Calculated properties

r2SCAN meta-GGA run on LaZn₄Ga₂ (space group Cmmm, no. 65) finished: single-crystal elastic constant C44 = 59.6 GPa, single-crystal elastic constant C55 = 44.6 GPa, single-crystal elastic constant C66 = 48.9 GPa
r2SCAN meta-GGA run on Ag₂Sc₂HfS₆ (space group P3̄1m, no. 162) finished: single-crystal elastic constant C11 = 136 GPa, single-crystal elastic constant C12 = 46.0 GPa, single-crystal elastic constant C13 = 36.0 GPa, single-crystal elastic constant C33 = 97.2 GPa, single-crystal elastic constant C44 = 6.8 GPa, single-crystal elastic constant C15 = -4.4 GPa
r2SCAN meta-GGA run on SrPtF6 (space group P-31c) finished: single-crystal elastic constant C11 = 23.8 GPa, single-crystal elastic constant C12 = 11.3 GPa, single-crystal elastic constant C13 = 15.1 GPa, single-crystal elastic constant C33 = 39.6 GPa, single-crystal elastic constant C44 = 13.1 GPa, single-crystal elastic constant C15 = -8.2 GPa
r2SCAN meta-GGA run on PdSnF₆ (space group R3̄, no. 148) finished: single-crystal elastic constant C11 = 46.1 GPa, single-crystal elastic constant C12 = 1.1 GPa, single-crystal elastic constant C13 = 25.2 GPa, single-crystal elastic constant C33 = 63.7 GPa, single-crystal elastic constant C44 = 38.3 GPa, single-crystal elastic constant C14 = -17.9 GPa
r2SCAN meta-GGA run on ZrTi₂N₃ (space group Immm, no. 71) finished: single-crystal elastic constant C11 = 495 GPa, single-crystal elastic constant C12 = 137 GPa, single-crystal elastic constant C13 = 177 GPa, single-crystal elastic constant C22 = 576 GPa, single-crystal elastic constant C23 = 141 GPa, single-crystal elastic constant C33 = 489 GPa
r²SCAN+U run on Co₂B₂O₅ (space group P1̄, no. 2) finished: single-crystal elastic constant C44 = 63.4 GPa, single-crystal elastic constant C55 = 47.2 GPa, single-crystal elastic constant C66 = 44.3 GPa, single-crystal elastic constant C14 = -1.6 GPa, single-crystal elastic constant C15 = 13.7 GPa, single-crystal elastic constant C16 = -8.3 GPa
r2SCAN meta-GGA run on BaCu₂BSe₄ (space group I4̄2m, no. 121) finished: single-crystal elastic constant C11 = 103 GPa, single-crystal elastic constant C12 = 65.1 GPa, single-crystal elastic constant C13 = 44.4 GPa, single-crystal elastic constant C33 = 67.1 GPa, single-crystal elastic constant C44 = 21.5 GPa, single-crystal elastic constant C66 = 42.0 GPa
r2SCAN meta-GGA run on MgZrS₃ (space group P2₁/m, no. 11) finished: single-crystal elastic constant C46 = -1.4 GPa
r2SCAN meta-GGA run on Y₄(Te₄O₁₀)(SO₄)₄ (space group P1̄, no. 2) finished: single-crystal elastic constant C44 = 13.8 GPa, single-crystal elastic constant C55 = 20.0 GPa, single-crystal elastic constant C66 = 32.5 GPa, single-crystal elastic constant C14 = -4.4 GPa, single-crystal elastic constant C15 = -1.2 GPa, single-crystal elastic constant C16 = 13.6 GPa
r²SCAN+rVV10 run on Au₃F₈ (space group P2₁/c, no. 14) finished: single-crystal elastic constant C44 = 21.4 GPa, single-crystal elastic constant C55 = 14.5 GPa, single-crystal elastic constant C66 = 13.7 GPa, single-crystal elastic constant C15 = -3.0 GPa, single-crystal elastic constant C25 = -11.2 GPa, single-crystal elastic constant C35 = 1.9 GPa
r2SCAN meta-GGA run on Zr4InGa (space group P4/mcc) finished: single-crystal elastic constant C11 = 145 GPa, single-crystal elastic constant C12 = 83.9 GPa, single-crystal elastic constant C13 = 79.1 GPa, single-crystal elastic constant C33 = 185 GPa, single-crystal elastic constant C44 = 72.1 GPa, single-crystal elastic constant C66 = 48.9 GPa
r2SCAN meta-GGA run on CaYNi₂Al₄ (space group Amm2, no. 38) finished: single-crystal elastic constant C44 = 46.7 GPa, single-crystal elastic constant C55 = 52.6 GPa, single-crystal elastic constant C66 = 91.8 GPa
r²SCAN+rVV10 run on C₈H₁₆N₆S₂ (space group C2/c, no. 15) finished: single-crystal elastic constant C44 = 8.3 GPa, single-crystal elastic constant C55 = 7.8 GPa, single-crystal elastic constant C66 = 9.8 GPa, single-crystal elastic constant C15 = -4.7 GPa, single-crystal elastic constant C25 = 2.9 GPa, single-crystal elastic constant C35 = -0.2 GPa
r2SCAN meta-GGA run on La₂Al₃Si (space group Pmm2, no. 25) finished: single-crystal elastic constant C44 = 59.2 GPa, single-crystal elastic constant C55 = 63.0 GPa, single-crystal elastic constant C66 = 60.0 GPa
r2SCAN meta-GGA run on Ca2SiO4 (space group C2/c) finished: single-crystal elastic constant C44 = 30.5 GPa, single-crystal elastic constant C55 = 60.8 GPa, single-crystal elastic constant C66 = 57.9 GPa, single-crystal elastic constant C15 = 2.7 GPa, single-crystal elastic constant C25 = 0.6 GPa, single-crystal elastic constant C35 = -18.4 GPa
r2SCAN meta-GGA run on K₇CaLu₂B₁₅O₃₀ (space group R32, no. 155) finished: single-crystal elastic constant C11 = 72.3 GPa, single-crystal elastic constant C12 = 26.4 GPa, single-crystal elastic constant C13 = 36.0 GPa, single-crystal elastic constant C33 = 80.0 GPa, single-crystal elastic constant C44 = 37.4 GPa, single-crystal elastic constant C14 = 20.7 GPa
r2SCAN meta-GGA run on MgZr₂O₅ (space group Cmcm, no. 63) finished: single-crystal elastic constant C11 = 276 GPa, single-crystal elastic constant C12 = 131 GPa, single-crystal elastic constant C13 = 83.3 GPa, single-crystal elastic constant C22 = 275 GPa, single-crystal elastic constant C23 = 85.9 GPa, single-crystal elastic constant C33 = 244 GPa
r2SCAN meta-GGA run on Mg₂Ag₃Au₂ (space group C2/m, no. 12) finished: single-crystal elastic constant C11 = 144 GPa, single-crystal elastic constant C12 = 88.1 GPa, single-crystal elastic constant C13 = 66.6 GPa, single-crystal elastic constant C22 = 124 GPa, single-crystal elastic constant C23 = 77.7 GPa, single-crystal elastic constant C33 = 140 GPa
r2SCAN meta-GGA run on SrAgAl6 (space group P4/mmm) finished: single-crystal elastic constant C11 = 110 GPa, single-crystal elastic constant C12 = 19.3 GPa, single-crystal elastic constant C13 = 62.4 GPa, single-crystal elastic constant C33 = 110 GPa, single-crystal elastic constant C44 = 42.7 GPa, single-crystal elastic constant C66 = 28.5 GPa
r2SCAN meta-GGA run on La₆ZnGe₂S₁₄ (space group P3, no. 143) finished: single-crystal elastic constant C15 = 2.2 GPa
r²SCAN+rVV10 run on Y₄PtAsTe₂ (space group P2/m, no. 10) finished: single-crystal elastic constant C11 = 110 GPa, single-crystal elastic constant C12 = 42.3 GPa, single-crystal elastic constant C13 = 54.1 GPa, single-crystal elastic constant C22 = 125 GPa, single-crystal elastic constant C23 = 51.8 GPa, single-crystal elastic constant C33 = 104 GPa
r2SCAN meta-GGA run on LaPtAl2 (space group Cmcm) finished: single-crystal elastic constant C11 = 185 GPa, single-crystal elastic constant C12 = 50.9 GPa, single-crystal elastic constant C13 = 87.2 GPa, single-crystal elastic constant C22 = 131 GPa, single-crystal elastic constant C23 = 47.8 GPa, single-crystal elastic constant C33 = 145 GPa
r²SCAN+rVV10 run on MoO₂(TeO₃) (space group P2₁/c, no. 14) finished: single-crystal elastic constant C11 = 93.5 GPa, single-crystal elastic constant C12 = 30.3 GPa, single-crystal elastic constant C13 = 27.9 GPa, single-crystal elastic constant C22 = 69.0 GPa, single-crystal elastic constant C23 = 24.1 GPa, single-crystal elastic constant C33 = 56.1 GPa
r2SCAN meta-GGA run on Ca₄AgInN₂ (space group Amm2, no. 38) finished: single-crystal elastic constant C44 = 26.0 GPa, single-crystal elastic constant C55 = 13.7 GPa, single-crystal elastic constant C66 = 29.6 GPa